At the RPBE level, the (010) surface of CoNiSi2 (space group Pmn21) (thickness t = 5.2 Å) shows an electronic DOS in a window of about ±0.2 eV centered on the Fermi energy of 1.000 states/eV per atom.

According to PBE, the (100) surface of Ti2GeSi3 (space group C2) (thickness t = 8.5 Å) has an electronic DOS in a window of about ±0.2 eV centered on the Fermi energy of 0.499 states/eV per atom.

At the PBEsol level, the (100) surface of Ni2GaSb (space group Pmn21) (thickness t = 5.5 Å) shows an electronic DOS in a window of about ±0.2 eV centered on the Fermi energy of 0.649 states/eV per atom.

According to PBEsol, a thin (110)-oriented layer of AgCuAl2 (around 8 angstroms thick, outermost silver swapped out for gold) (remark: doubtful) has an electronic DOS in a window of about ±0.2 eV centered on the Fermi energy of 0.357 states/eV per atom.

According to rev-vdW-DF2, Ge2Al2S5 (space group P-3m1) (remark: doubtful) has an electronic DOS in a window of about ±0.2 eV centered on the Fermi energy of 0.030 states/eV per atom.

According to PBEsol, the (001) surface of Ru (space group Fm-3m) (thickness t = 21.0 Å) has an electronic DOS in a window of about ±0.2 eV centered on the Fermi energy of 1.272 states/eV per atom.

According to r2SCAN, the (010) surface of Ni3Al2Sb2 (space group Cm) (thickness t = 7.9 Å) has an electronic DOS in a window of about ±0.2 eV centered on the Fermi energy of 0.427 states/eV per atom.

At the PBEsol level, the (110) surface of RhCuAl2 (space group P4/mmm) (4.2 Å film) shows an electronic DOS in a window of about ±0.2 eV centered on the Fermi energy of 0.586 states/eV per atom.